{"compound": "ZrNbAg2Ge4", "space_group": "P4mm", "method": "r2SCAN", "resistivity times mean free path along worst axis [×10⁻¹⁶ Ω m²]": 56.1}
{"compound": "Ca3Mg2Al4", "space_group": "C2/m, monoclinic", "method": "r2SCAN", "absorption of a small sphere in water (400 to 700 nm) [μm²/μm³]": 15, "absorption of a small sphere in water (700 to 1350 nm) [μm²/μm³]": 3.3}
{"compound": "AgPuRuO6", "space_group": "C2/c, monoclinic", "method": "r2SCAN", "volume [Å³/atom]": 13.3}
{"compound": "MgGaVO4", "space_group": "P41", "method": "r²SCAN+U", "largest spin moment within a sphere [μB]": 1.53, "best other order less best altermagnet [meV per magnetic atom]": -9.3}